We ran r2SCAN meta-GGA on Ca$_3$MgCu$_3$ [P2$_1$/m] and found that its ω$_p$ is 3.70 eV, its Fermi-surface rms average of v$_F$ is 4.88 ×10⁵ m/s, its resistivity–mean free path product (ρλ) is 18.9 ×10⁻¹⁶ Ω m², its ω$_p$,min is 3.08 eV, its maximum plasma frequency is 4.40 eV and its resistivity scaling figure of merit ρλ for the best axis is 14.0 ×10⁻¹⁶ Ω m².